Computed values

According to SevenNet-0 (machine-learned potential), SnGe [P6₃/mmc] has an elastic-constant Debye temperature TD of 144.2 K.
At the MACE-MPA-0+D3(BJ) (machine-learned potential) level, Ga₂Al₂PSb₃ [Pm] shows an elastic-constant Debye temperature TD of 280.1 K.
According to GGA-PBEsol, CoN [F-43m] has an elastic-constant Debye temperature TD of 464.2 K.
Experiment gives Os (P63/mmc) a Debye temperature of 500 K (low-temperature value). At the GGA-PBE level, hcp Os shows an elastic-constant Debye temperature TD of 475.6 K.
According to GGA-PBEsol, LiHgAs3O6 [R3] has an elastic-constant Debye temperature TD of 201.8 K.
According to PET-MAD-S 1.6 (machine-learned potential), Ga₃P₂As [Imm2] has an elastic-constant Debye temperature TD of 379.5 K.
At the AM05 level, CdCuS₂ [P3m1] shows an elastic-constant Debye temperature TD of 215.3 K.
According to GGA-PBE, Cd2ZnSSe2 [I-4m2] has an elastic-constant Debye temperature TD of 218.9 K.
At the PET-MAD-S 1.6 (machine-learned potential) level, post-perovskite NaMgF₃ (started as Cmcm) shows an elastic-constant Debye temperature TD of 519.6 K.
According to MACE-MPA-0 (machine-learned potential), Ga₄Al₂N₃P₃ [Cm] has an elastic-constant Debye temperature TD of 427.5 K.
According to GGA-PBE, HfZrCN [P4/mmm] has an elastic-constant Debye temperature TD of 620.2 K.
According to PET-OMat-S (machine-learned potential), Al₇N₂P₃As₂ [Imm2] has an elastic-constant Debye temperature TD of 521.3 K.
At the GGA-PBEsol level, PbGeC₂ [P4̄m2] shows an elastic-constant Debye temperature TD of 444.0 K.
According to LDA, SrPbZr2O6 [Pmm2] has an elastic-constant Debye temperature TD of 421.6 K.
According to GGA-PBEsol, RuCuAl₂ [P4/mmm] has an elastic-constant Debye temperature TD of 510.8 K.
At the LDA level, InBN2 [P-4m2] shows an elastic-constant Debye temperature TD of 668.5 K.